ordered Hg0.8Zn0.2S (100) (No. 119), t_film = 8.1 Å; HSE06 hybrid DFT; calculated smallest direct gap: 1.752 eV
ordered MgSe0.5Te0.5 (No. 123); HSEsol; calculated smallest direct gap: 1.622 eV
Au2F8Sn (No. 2), 2D form, layer number N = 1; rVV10; calculated smallest direct gap: 1.557 eV
HfS4Se4Sn3 (No. 8), 2D form, layer count 2; r²SCAN+rVV10+SOC; calculated smallest direct gap: 0.838 eV
LaOH (R-3m), (11-20) surface, 10.0 Å film; r2SCAN meta-GGA; calculated smallest direct gap: 3.267 eV
AsCuO2 (No. 2), 2D form, layer number N = 1; HSE06+D3(BJ); calculated smallest direct gap: 3.202 eV; reciprocal of the direction-averaged inverse hole effective mass: 0.848 m0
ordered Sn0.5Ge0.5 (10-10) (No. 186), H-capped slab of thickness 7.5 Å; HSE12s; calculated smallest direct gap: 1.337 eV
As2Cs2Ga2O, (110)-cut slab, ~8 Å thick, indexed on the ordered crystal's axes, outermost Cs replaced by K; DFT-LDA; calculated smallest direct gap: 1.165 eV
ordered Sc0.6Ga0.4N, (001)-cut slab, ~8 Å thick ({110} of the parent cubic lattice); HSE06 hybrid DFT; calculated smallest direct gap: 0.898 eV
1T-CaI2, 2D form, layer count 2; evGW0@r²SCAN; calculated smallest direct gap: 7.843 eV
GeMg2O8Si2 (No. 12); HSE06 hybrid DFT; calculated smallest direct gap: 5.264 eV
AlSiCN (P3m1), (11-20) surface, 9.3 Å film; HSEsol; calculated smallest direct gap: 3.374 eV
Br6Na3Sc (0001) (No. 163), t_film = 12.9 Å; HSE06 hybrid DFT; calculated smallest direct gap: 4.994 eV
HgPb2S5Sn2 (010) (No. 8), t_film = 8.3 Å; HISS+SOC; calculated smallest direct gap: 2.004 eV
TlHfS2Cl (P21/m), (010) surface, 12.8 Å film; MS1; calculated smallest direct gap: 1.615 eV
ordered TlCl0.6Br0.4 (010) (No. 12), t_film = 4.4 Å; HSE06 hybrid DFT; calculated smallest direct gap: 4.346 eV